We ran rev-vdW-DF2//r2SCAN+rVV10 on the reaction Si-H* + AsH3 → Si-AsH2* + H2 on H-passivated Si(100)-2×1 with each dimer atom bonded to one H (cell footprint 1.18 nm²) (remark: not checked against measurements) and found that its energy change of reaction from isolated reactants to adsorbed products is -0.47 eV, its energy of the separated products relative to the separated reactants is -0.44 eV and its desorption energy of the gaseous by-product is 0.03 eV.
We ran r2SCAN+rVV10//rev-vdW-DF2 on the reaction Mo(N(CH3)2)2* → Mo(CH3NCH2)(N(CH3)2)* + H* on Si-terminated hexagonal MoSi2(10-11) (remark: this method puts whole depositions too far uphill) and found that its reaction energy for separately adsorbed reactants and products is -0.13 eV.
We ran RPBE//r2SCAN+rVV10 on the reaction BuNH2 → C4H10N* + H* (by N-H scission; BuNH2 = butylamine) on clean Cu(111) (cell footprint 0.88 nm²) (remark: not checked against measurements) and found that its reaction energy with the products still adsorbed and the surface annealed, referenced to the separated reactants is 0.85 eV.
When the dissociation step *CH3C(C)(CH3)NH2 → *CH3C(C)CH3 + *NH2 on the (0001) facet of Ru is calculated with rev-vdW-DF2 (remark: not checked against measurements), the reaction energy for separately adsorbed reactants and products is -0.39 eV.
We ran r2SCAN+rVV10//rev-vdW-DF2 on the surface reaction HCOOH_ads → HCOO_ads + H_ads on Mo(110) with 10.7 × 10¹⁴ cm⁻² of preadsorbed F (1.12 nm² of surface per periodic cell) (remark: not checked against measurements; the layer rearranges into a higher form than its reference, and a lower one may exist; the layer has a lower arrangement that the search missed) and found that its reaction energy for separately adsorbed reactants and products is -1.11 eV.
We ran optB88-vdW//rev-vdW-DF2 on the reaction CHC* → CH* + C* on Co/Si-terminated CoSi(100) precovered with 12.8 Si per nm² (1.17 nm² of surface per periodic cell) (remark: not checked against measurements; the surface itself rearranges; the products may have a lower form, or attract) and found that its reaction energy for separately adsorbed reactants and products is 0.53 eV.
When cyclo[C(CH2CH3)CH2CH2CH2CH2](ads) → cyclo[C(CH2CH3)CH2CH2CH2CH](ads) + H(ads) on the mixed Ru/Si-terminated (110) surface of CsCl-structured RuSi is calculated with rev-vdW-DF2 (remark: not checked against measurements), the reaction energy for separately adsorbed reactants and products is -0.10 eV.
When the reaction RhCl(PF3)* → RhCl* + PF3* on Rh(111) precovered with 6.0 Cl per nm² (1.01 nm² cell) is calculated with rev-vdW-DF2 (remark: this method puts whole depositions too far uphill; the layer rearranges into a higher form than its reference, and a lower one may exist; an adsorbed state may be short-lived), the reaction energy for separately adsorbed reactants and products is -0.25 eV.
We ran ωB97M-V//r2SCAN+rVV10 on the reaction C5H7O2* + H2O → Hacac + OH* at a full inhibitor layer of acetylacetone (enol) (bound by Hacac + NH2* → C5H7O2* + NH3; 3.4 per nm²) on NH2/NH-terminated amorphous Si3N4 (4.3 NH2/nm², 4.3 NH/nm²) (cell footprint 1.16 nm²) (remark: r2SCAN+rVV10 missed its lab check on layers' densities and losses; its edge-sharing tetrahedra may be unusually reactive; one patch of a glass that a learned potential made; the slab has a lower form) and found that its energy change of reaction from isolated reactants to adsorbed products is -0.61 eV, its energy of the separated products relative to the separated reactants is 0.03 eV and its desorption energy of the gaseous by-product is 0.64 eV.
When hydrogen abstraction from NH3* by acac*, yielding NH2* and Hacac*, on Ni(111) (Hacac: acetylacetone (enol), acac: acetylacetonate) is calculated with r2SCAN+rVV10//rev-vdW-DF2 (remark: not checked against measurements), the reaction energy for separately adsorbed reactants and products is 0.65 eV.
When the reaction [C2H6N]* + Ru(chd)(CO)3 → [C2H6N]Ru(chd)(CO)2* + CO (Ru(chd)(CO)3 = tricarbonyl(1,3-cyclohexadiene)ruthenium) at a full inhibitor layer of bis(dimethylamino)dimethylsilane (bound by SiMe2(NMe2)2 → SiC4H12N* + C2H6N*; 1.1 per nm²), less one molecule per cell, on pristine (100) surface of TiN (cell footprint 1.78 nm²) is calculated with r2SCAN+rVV10 (remark: not checked against measurements), the energy change of reaction from isolated reactants to adsorbed products is 0.55 eV and the energy of the separated products relative to the separated reactants is 0.81 eV.
When the reaction OH* + H2 → H* + H2O on Cu2O(100) with 5.6 bridging OH per nm² (a model of copper's native oxide) (1.43 nm² cell) is calculated with HSE06-D3(BJ)//r2SCAN+rVV10 (remark: not checked against measurements; the gaseous product is hardly bound there), the energy change of reaction from isolated reactants to adsorbed products is 0.52 eV.